Calculated properties

formula; case; functional; remark; result
AlH(CH3)* → Al(CH3)* + H* on Al/Cu-terminated η2-CuAl(001) (axes b < c < a); -; harmonic transition-state theory on r²SCAN+rVV10//rev-vdW-DF2; the same calculation in rev-vdW-DF2 missed its lab check on barriers; "base-10 logarithm of the forward reaction rate constant in s⁻¹ at 200 °C 4.0; base-10 logarithm of the forward reaction rate constant in s⁻¹ at 300 °C 5.7; base-10 logarithm of the forward reaction rate constant in s⁻¹ at 400 °C 6.9; log10(k_rev/s⁻¹) at 300 °C, per site at unit coverages 9.8"
C interstitial near the SiO2/4H-SiC(1-100) interface; 1.0 Å into the amorphous SiO2 from interface 1, bonded to 1 C + 1 O at charge +2, bonded to 1 O at charge -2, Fermi level at the VBM of 4H-SiC, against graphite; HISS; "one site in one model; includes a wider rearrangement of the stack; not checked against measurements"; E_form(q = +2) -0.55 eV